Simulation summary

Formula  Symmetry  System  Theory  Remark  Formation energy [eV]
CaLaAgSi3  Fmmm, no. 69  Si_i^{×} defect, 24-atom cell, chemical potentials of the pure elements  hybrid DFT (HSE06)  doubtful: it includes the strain energy of another functional's geometry  2.2
GaAl5PAs5  Pmm2, no. 25  v_As^{×} defect (site 4 of 5), 24-atom cell, chemical potentials of the pure elements  vdW-DF3-opt2  doubtful: it includes the strain energy of another functional's geometry  3.5
Rb3CoH6  Fm-3m, no. 225  Rb_i^{×} defect, 40-atom cell, chemical potentials of the pure elements  hybrid DFT (HSE06)  doubtful: it includes the strain energy of another functional's geometry  5.5
Pd4CuGaAs  P4/mmm, no. 123  He_i^{×} defect, 28-atom cell, chemical potentials of the pure elements  PET-MAD-S 1.6 (machine-learned potential)  -  1.4
Ba2IrAgC  P4/mmm, no. 123  Ir_Ag^{×} defect, 30-atom cell, chemical potentials of the pure elements  TM  doubtful: it includes the strain energy of another functional's geometry  1.5
MgY3N  Pm-3m, no. 221  v_Mg^{×} defect, 40-atom cell, chemical potentials of the pure elements  DFT (PBEsol)  -  2.2
Mg2Pt3Pd8  P-1, no. 2  Pt_Pd^{×} defect (next to 2 Mg, 8 Pd and 2 Pt), 26-atom cell, chemical potentials of the pure elements  rev-vdW-DF2  doubtful: it includes the strain energy of another functional's geometry  0.0
Ba3Nb2TiO9  P-3m1  neutral Ti-on-Nb antisite, 30-atom cell, from the pure elements  DFT (PBEsol)  -  -1.4
LiZnCl3  C2/m, no. 12  v_Zn^{×} defect, 30-atom cell, chemical potentials of the pure elements  MACE-MPA-0+D3(BJ) (machine-learned potential)  -  5.1
Ta2Ni5  C2/c, no. 15  Ta_i^{×} defect, 28-site supercell, μ_Ni at the Ni-rich limit  DFT (r2SCAN)  -  6.0
PtCuAl4  C2/m, no. 12  Pt_Al^{×} defect (next to 1 Cu and 3 Pt), 36-atom cell, chemical potentials of the pure elements  DFT-LDA  doubtful: it includes the strain energy of another functional's geometry  0.8
Ir3Ni5  Cmmm, no. 65  v_Ir^{×} defect (next to 2 Ir and 10 Ni), 32-site supercell, μ_Ni at the Ni-rich limit  hybrid DFT (HSE06)  doubtful: it includes the strain energy of another functional's geometry  2.2
Ba4ScBi3O12  Im-3m, no. 229  v_Ba^{×} defect, 40-atom cell, chemical potentials of the pure elements  hybrid DFT (HSE06)  doubtful: it includes the strain energy of another functional's geometry  6.2
MgAgCl3  R-3, no. 148  v_Ag^{×} defect, 40-atom cell, chemical potentials of the pure elements  DFT-LDA  doubtful: it includes the strain energy of another functional's geometry  0.8
Mg14YSn  P-6m2  neutral Mg vacancy (next to 10 Mg and 2 Y), 32-atom cell, from the pure elements  DFT-LDA  doubtful: it includes the strain energy of another functional's geometry  1.4
Ba3Mn2WO9  P-3m1, no. 164  Li_i^{×} defect, 30-atom cell, chemical potentials of the pure elements  hybrid DFT (HSE06)  doubtful: it includes the strain energy of another functional's geometry  -0.2
Sc2IrCo  Fm-3m, no. 225  v_Co^{×} defect, 32-atom cell, chemical potentials of the pure elements  hybrid DFT (HSE06)  doubtful: it includes the strain energy of another functional's geometry  1.4
Cd5HgSe4Te2  Cm, no. 8  v_Se^{×} defect (site 4 of 4), 36-atom cell, chemical potentials of the pure elements  r2SCAN+rVV10  doubtful: it includes the strain energy of another functional's geometry  3.0
Cs2Ca2PAs  P4mm  neutral Cs vacancy (next to 4 As, 4 Ca, 4 Cs and 2 P), 48-atom cell, from the pure elements  r2SCAN-L  doubtful: it includes the strain energy of another functional's geometry  1.9
Sr2MgIr4Sb3  P-4m2, no. 115  Mg_Sb^{×} defect (4-fold site), 30-atom cell, chemical potentials of the pure elements  DFT (r2SCAN)  -  1.1
Sc2In3GaN6  Pm, no. 6  In_Sc^{×} defect (site 2 of 2), 24-atom cell, chemical potentials of the pure elements  PET-OMat-S (machine-learned potential)  -  4.4
Sr2SbSnAs  P-1, no. 2  v_Sb^{×} defect, 30-atom cell, chemical potentials of the pure elements  DFT (r2SCAN)  -  1.7
MnPdCu4  F-43m  neutral Mn-on-Pd antisite, 24-atom cell, from the pure elements  DFT-LDA  doubtful: it includes the strain energy of another functional's geometry  1.7
Na2SVO4F3  P-1, no. 2  Va_V^{×} defect (site 1 of 2), 44-atom cell, chemical potentials of the pure elements  DFT (PBEsol)  -  4.7
MgLa2Zn  Fm-3m  neutral Mg-on-La antisite, 32-atom cell, from the pure elements  DFT (PBEsol)  -  0.6
YCd2BiO6  R3, no. 146  v_Cd^{×} defect (site 2 of 2), 30-atom cell, chemical potentials of the pure elements  DFT (r2SCAN)  -  6.0
WMo2Se2Te4  P-6m2  neutral H interstitial, 36-atom cell, from the pure elements  DFT (PBEsol)  doubtful: it includes the strain energy of another functional's geometry  0.4
D019 TiAl3  -  Ti_Al^{×} defect, 48-site supercell, μ_Ti at the Ti-rich limit  optB88-vdW  doubtful: it includes the strain energy of another functional's geometry  -0.6
Nb3Co8Al  P3m1, no. 156  v_Nb^{×} defect (next to 12 Co and 4 Nb), 36-atom cell, chemical potentials of the pure elements  PET-OMat-S (machine-learned potential)  -  2.6
PrBi2O4I  P4/mmm, no. 123  v_I^{×} defect, 32-atom cell, chemical potentials of the pure elements  DFT (PBEsol)  -  2.6
Sb2SeTe2  -  Te_Se^{×} defect in a sheet, 20-atom cell, chemical potentials of the pure elements  DFT-LDA  doubtful: it includes the strain energy of another functional's geometry  0.1
Nb2W2S5Te3  P3m1  neutral Te-on-S antisite (site 5 of 5), 36-atom cell, from the pure elements  optB88-vdW  doubtful: it includes the strain energy of another functional's geometry  1.5